Simulation summary

| Crystal | Space group | Theory | Result |
|---|---|---|---|
| ScPdZn | No. 63 | DFT-r2SCAN | magnitude of C$_Q$(Zn) 19.7 MHz; highest ν$_{NQR}$(Zn) 5.64 MHz |
| Zr$_3$RuRh$_2$Ga$_3$ | No. 189 | DFT-r2SCAN | magnitude of C$_Q$(Ru) 185 MHz; highest ν$_{NQR}$(Ru) 55.4 MHz; V$_{zz}$(Rh) 15.0 ×10²¹ V/m²; rhodium electric field gradient (EFG) asymmetry parameter 0.00; V$_{zz}$(Ga) 4.91 ×10²¹ V/m²; gallium electric field gradient (EFG) asymmetry parameter 0.28 |
| CaHfWO$_6$ | No. 163 | DFT-r2SCAN | magnitude of C$_Q$(Hf) 1018 MHz; highest ν$_{NQR}$(Hf) 218 MHz; V$_{zz}$(W) 5.27 ×10²¹ V/m²; tungsten electric field gradient (EFG) asymmetry parameter 0.00; V$_{zz}$(O) 1.26 ×10²¹ V/m²; oxygen electric field gradient (EFG) asymmetry parameter 0.21 |
| LiTaO$_2$F$_2$ | No. 14 | DFT-r2SCAN | magnitude of C$_Q$(Ta) 1289 MHz; highest ν$_{NQR}$(Ta) 275 MHz |